Calculated properties

Task: estimate the binary-encounter-Bethe (BEB) theory on G0W0 levels//ωB97X-D3(BJ) result for gaseous AsF3 (name: arsenic trifluoride) (remark: not checked against measurements).
Answer: total electron ionization cross section at 15 eV 0.108 Å², total electron ionization cross section at 20 eV 1.02 Å², total electron ionization cross section at 30 eV 3.03 Å², total electron ionization cross section at 50 eV 5.18 Å², total electron ionization cross section at 70 eV 6.06 Å² and total electron ionization cross section at 100 eV 6.43 Å²

Q: What does binary-encounter-Bethe (BEB) theory on Hartree-Fock orbitals with an ωB97M-V threshold give for gaseous MnO2F (name: fluorodioxomanganese) (remark: not checked against measurements; its ionization threshold is unsure; Hartree-Fock's electronic state differs from DFT's, so it's rougher; a ground state's spin is unsure)?
A: The total electron ionization cross section at 15 eV is 0.108 Å².